| Crystal | Symmetry | System | Theory | Remark | Result |
|---|---|---|---|---|---|
| gamma-TeO₂ | P2₁2₁2₁ | shear strain of +3% between the [010] and [001] directions | DFT (PBEsol) | - | strain energy 2.039 meV atom⁻¹; shearing stress (τ) 1.435 GPa |
| Li₂O | P4₂/mnm | +1.5% uniaxial deformation along [100] | vdW-DF-C09 | - | strain energy 0.124 meV atom⁻¹; uniaxial tensile stress (negative in compression) 0.337 GPa |
| Sc₂RuPt | P4/mmm | +3% isotropic strain within the (100) plane | HSE06 hybrid DFT | - | strain energy 29.72 meV atom⁻¹; mean in-plane stress σ∥ (positive = tensile) 9.065 GPa |
| NH₄At | Imm2 | +2% isotropic strain within the (001) plane | r2SCAN+D3(BJ) | - | strain energy 0.840 meV atom⁻¹; mean in-plane stress σ∥ (positive = tensile) 0.396 GPa |
| Ba3V2O8 | R-3m | -1.5% biaxial strain in the (0001) plane, other dimensions held | TM | doubtful: the cell isn't fully relaxed | strain energy 4.349 meV atom⁻¹; mean in-plane stress σ∥ (positive = tensile) -2.709 GPa |
| Hf₂TiZr₆Ag₃ | Cmmm | +1.5% isotropic strain within the (001) plane | SevenNet-l3i5 (machine-learned potential) | - | strain energy 1.081 meV atom⁻¹; mean in-plane stress σ∥ (positive = tensile) 0.514 GPa |
| K₂NaBi | P6₃/mmc | -1% isotropic strain within the (0001) plane | r2SCAN+D3(BJ)-ATM | - | strain energy 0.936 meV atom⁻¹; mean in-plane stress σ∥ (positive = tensile) -0.401 GPa |
| Hf2ZrS6 | Cm | +1% uniaxial strain along [100] | r2SCAN+D3(BJ)-ATM+SOC | - | strain energy 0.705 meV atom⁻¹; uniaxial tensile stress (negative in compression) 1.021 GPa |
| HfTiSi2O8 | C222 | -0.75% uniaxial strain along [010] | r2SCAN meta-GGA | - | strain energy 0.419 meV atom⁻¹; uniaxial tensile stress (negative in compression) -1.681 GPa |
| PtAg₃ | Pm3̄m | uniaxial strain ∥ [001]: +2%, transverse dimensions constant | EAM (force field) | - | strain energy 3.193 meV atom⁻¹; uniaxial tensile stress (negative in compression) 3.070 GPa |
| SrZnC2O6 | R-3 | -0.75% biaxial strain in the (10-10) plane | BEEF-vdW | - | strain energy 0.621 meV atom⁻¹; mean in-plane stress σ∥ (positive = tensile) -0.856 GPa |
| BSi₂P | I4̄2d | +1.2% uniaxial deformation along [100] | DFT-LDA | - | strain energy 1.251 meV atom⁻¹; uniaxial tensile stress (negative in compression) 2.288 GPa |
| WCo3Al2 | P4/mmm | +1.5% biaxial strain in the (001) plane | PET-OMat-S (machine-learned potential) | - | strain energy 5.082 meV atom⁻¹; mean in-plane stress σ∥ (positive = tensile) 4.405 GPa |
| 2H-ZnSe | - | shear strain of +1.8% between the [112̄0] and [11̄00] directions | BLYP | - | strain energy 0.623 meV atom⁻¹; shearing stress (τ) 0.448 GPa |
| YPb₂ | Cmcm | -1.5% isotropic strain within the (100) plane | PET-MAD-S 1.6 (machine-learned potential) | - | strain energy 3.022 meV atom⁻¹; mean in-plane stress σ∥ (positive = tensile) -1.148 GPa |
| Mg₃STe₂ | P3̄m1 | under biaxial strain of +2% in the (101̄0) plane, other dimensions fixed | r2SCAN meta-GGA | - | strain energy 7.633 meV atom⁻¹; mean in-plane stress σ∥ (positive = tensile) 2.502 GPa |
| WSi₃C₄ | Amm2 | under biaxial strain of -4.5% in the (001) plane, other dimensions fixed | MACE-MPA-0 (machine-learned potential) | - | strain energy 66.09 meV atom⁻¹; mean in-plane stress σ∥ (positive = tensile) -23.08 GPa |
| Nb₂WCN₂ | Amm2 | shear strain of +3% between the [010] and [001] directions | PET-OMat-S (machine-learned potential) | - | strain energy 5.962 meV atom⁻¹; shearing stress (τ) 5.751 GPa |
| Hg₂Cd₃S₄Se | R3m | +1% isotropic strain within the (0001) plane | Stillinger-Weber (force field) | - | strain energy 1.928 meV atom⁻¹; mean in-plane stress σ∥ (positive = tensile) 1.188 GPa |
| YSc₅AlN₇ | R3m | -3% uniaxial deformation along [11̄00] | r2SCAN+D3(BJ) | - | strain energy 12.29 meV atom⁻¹; uniaxial tensile stress (negative in compression) -11.83 GPa |
| Pb₄CdSTe₄ | R3̄m | under biaxial strain of +1.6% in the (0001) plane, other dimensions fixed | DFT (PBEsol) | - | strain energy 5.194 meV atom⁻¹; mean in-plane stress σ∥ (positive = tensile) 1.651 GPa |
| hexagonal InN | - | shear strain of +3% between the [11̄00] and [0001] directions | vdW-DF3-opt1 | - | strain energy 2.012 meV atom⁻¹; shearing stress (τ) 1.391 GPa |
| β-Si₃N₄ | P6₃/m | -1% uniaxial deformation along [0001] | PET-OMat-S (machine-learned potential) | - | strain energy 1.572 meV atom⁻¹; uniaxial tensile stress (negative in compression) -4.798 GPa |
| CsKRb2Mg4P4 | I4mm | +1% biaxial strain in the (100) plane | DFT-LDA | - | strain energy 1.115 meV atom⁻¹; mean in-plane stress σ∥ (positive = tensile) 0.685 GPa |
| orthorhombic LaGaO3 | Pnma | +4.5% shear strain between [001] and [010] | PET-MAD-S 1.6 (machine-learned potential) | - | strain energy 7.181 meV atom⁻¹; shearing stress (τ) 4.324 GPa |
| In₃Al₂PSb₄ | R3m | +2% isotropic strain within the (0001) plane | r2SCAN+SOC | - | strain energy 8.102 meV atom⁻¹; mean in-plane stress σ∥ (positive = tensile) 2.037 GPa |
| Ge₂Sn₅Si | Cmm2 | under biaxial strain of +3% in the (001) plane, other dimensions fixed | GFN1-xTB (tight binding) | doubtful: it relaxed to a cell whose proportions differ from the given one's by over 8% | strain energy 19.83 meV atom⁻¹; mean in-plane stress σ∥ (positive = tensile) 3.226 GPa |
| stannite-type Cu₂ZnGeSe₄ | - | +1% isotropic strain within the (001) plane | DFT-LDA | - | strain energy 1.004 meV atom⁻¹; mean in-plane stress σ∥ (positive = tensile) 0.812 GPa |
| InSbS3 | C2/m | +1% biaxial strain in the (100) plane, other dimensions held | DFT-LDA | - | strain energy 1.851 meV atom⁻¹; mean in-plane stress σ∥ (positive = tensile) 1.236 GPa |
| IrIn₂ | C2/m | +4.5% isotropic strain within the (001) plane | MACE-MPA-0 (machine-learned potential) | - | strain energy 24.02 meV atom⁻¹; mean in-plane stress σ∥ (positive = tensile) 3.808 GPa |
| Rb₂CdF₄ | I4/mmm | -0.8% isotropic strain within the (001) plane | r2SCAN meta-GGA | - | strain energy 0.693 meV atom⁻¹; mean in-plane stress σ∥ (positive = tensile) -0.730 GPa |
| Zn5S3Te2 | C2 | +1.5% uniaxial strain along [010] | Stillinger-Weber (force field) | - | strain energy 1.163 meV atom⁻¹; uniaxial tensile stress (negative in compression) 1.072 GPa |